a-SiO2 with surface Si–CH3 groups (4.1 nm⁻²), recoil ejection of Si(CH3) from the surface, T = 0 K, supercell area 1.45 nm², outward normal recoil of the whole Si(CH3) species, with its Si atom 2.25 Å deeper than the topmost atom and 3 Si–O bonds to the surface by PBEsol on r²SCAN geometries (remark: not checked against measurements; a learned potential made the glass) -> E_removal (neutral Si(CH3) to infinite separation, unrelaxed) 15.58 eV
wurtzite ZnO in P63mc, Ag on Zn's site next to Al on Zn's site, charge +1, spin 1/2, about C1 symmetry, nucleus: Zn with 4 O at 1.95 to 2.03 Å, 3.35 Å from the atom with the most spin by PBEsol on HSE06 geometries -> ⁶⁷Zn quadrupolar coupling constant CQ 7.34 MHz, Voronoi spin population of the atom 0.010 electrons
Al(N(CH3)2)2Cp adsorbed on Al-terminated D023-ZrAl3(110) by rev-vdW-DF2 -> ΔZPE of adsorption 0.07 eV, net atoms-in-molecules (AIM) charge of the adsorbate -1.15 e, work-function difference between the surface with and without the adsorbate, one adsorbate per 2.45 nm² -0.53 eV, maximum harmonic vibrational wavenumber of the adsorbate 3160 cm-1
Ba/Zr co-doped CaTiO3 perovskite (4 Ba replacing Ca and 4 Zr replacing Ti per 8 f.u.), single quasirandom configuration, fully relaxed at zero pressure by HSE06 on r²SCAN+rVV10 geometries (remark: not checked against measurements; the perovskite cell's tilts and polarity may come from its cation order) -> formation energy relative to 0.5 perovskite CaTiO3 + 0.5 perovskite BaZrO3 271.1 meV per formula unit
Mo in Im-3m, No. 229, ordered alloy formed by replacing 1 out of every 16 Mo atoms with Hf, neutral Mo15Hf supercell, space group Pm-3m, uniaxial tension along [100], transverse stresses relaxed by RPBE (remark: not checked against measurements; earlier instabilities weren't tested) -> theoretical tensile strength, taken at the first true-stress peak 25.2 GPa, engineering tensile strain at peak stress 12.5 %, ideal tensile strength change (σ_alloy − σ_host)/σ_host -7.9 %
H_i near the a-Al2O3/bixbyite In2O3(001) interface, interface 1, 2.3 Å deep in bixbyite In2O3, binds 1 O when in charge state +1 and 2 In when in charge state -1 by HSE06 (remark: one site in one model) -> integrated spin density in charge state 0 1 μB, q_IAO(H), charge state 0 0.06 e, Hirshfeld spin moment of the H atom carrying the most spin, charge state 0 0.46 μB
H/Ge(100)-(2×1) (two H per dimer, one on each atom), recoil ejection of H from the surface, PKA: outermost H, H-Ge bonds to the surface: 1, polar angle 25° from the outward normal, random unblocked azimuth, 1.28 nm² cell, 0 K by r²SCAN molecular dynamics (remark: not checked against measurements) -> estimated residual outward kinetic energy of H after escape, for a recoil energy of 3.262 eV 0.02 eV, estimated residual outward kinetic energy of H after escape, for a recoil energy of 3.441 eV 0.16 eV, estimated residual outward kinetic energy of H after escape, for a recoil energy of 5.208 eV 1.61 eV
plasma-free ALD of Cu metal on Cu(111) by successive pulses of [CuI]3, HI and H2, doses: 10 Pa for 2 s then 100 Pa for 10 s then 100 Pa for 10 s, with 5 s purges by a mean-field microkinetic model on rev-vdW-DF2 (worse than guessing on published processes) (remark: this model missed its lab check; growth may be false or begin too cold, as the functionals may put it too far downhill; by-products leave only because the model's crowding weakens their binding; unlimited, CVD-like growth from an endless supply of gas) -> net Cu GPC at 400 °C 3.6 atoms/nm²
aqueous oxidation of the Si-As bond of SiH2(OH)-AsH2 (a cluster model of arsenic-doped silicon) by peracetic acid with HF, +3 explicit H2O, [etchant] = 1 mol/L, preassociated, alternative to the lowest path, stepwise oxidation by LC-ωPBE-D3(BJ)/SMD//B3LYP-D4 (remark: this method missed its lab check; rough, as a constrained structure stands in for a saddle) -> Gibbs free energy barrier at 25 °C (largest rise from the reactants or any preceding minimum) 103.6 kJ/mol
hydroxylated (0001) surface of α-Al2O3 at a bridging OH coverage of 15.3 nm⁻², band of the rock of CH3 bonded to Si (the 2nd highest in wavenumber of 3 such; 2 modes per cell) at the reacting site before the step O-SiMe3* + Al2Me6 → O-Al2Me5* + SiMe4 (earlier: SiMe3(NMe2) binds at O-H and loses NMe2 as HNMe2), simulation cell of 1.4 nm² by rev-vdW-DF2 (remark: not checked against measurements) -> integrated IR absorption intensity per cell, polarised along the surface normal 2.8 km/mol
4H-SiC in P6_3mc, No. 186, pair made of magnesium incorporated on the silicon sublattice and boron incorporated on the silicon sublattice, 4H polytype, charge 0, spin 3/2, on the quasi-cubic site of Si and the quasi-cubic site of Si, about C1 symmetry, nucleus: Mg with 4 C at 2.12 to 2.16 Å, part of the defect, 2.12 Å from the atom with the most spin by HSE06 (remark: the ground state is unsure; the isotropic part lacks core polarization) -> smallest-magnitude principal value of the ²⁵Mg hyperfine tensor 7.36 MHz, intermediate-magnitude principal value of the ²⁵Mg hyperfine tensor 8.21 MHz, largest-magnitude principal value of the ²⁵Mg hyperfine tensor 8.43 MHz
non-crystalline SnO2, one Ne atom, at one cell's bottleneck, in a ring of 4 Sn and 4 O atoms, centred 0.65 Å from the nearest atom of the undisturbed glass, closest contact Ne to O 2.18 Å by rev-vdW-DF2 on r²SCAN+rVV10 geometries (remark: not checked against measurements; a learned potential made the glass; bonds of the glass change) -> bottleneck energy of the easiest permeation path through the glass, relative to the permeant in vacuum 3.29 eV, migration energy Em (deepest site to the peak of the lowest-barrier path across the glass) 2.41 eV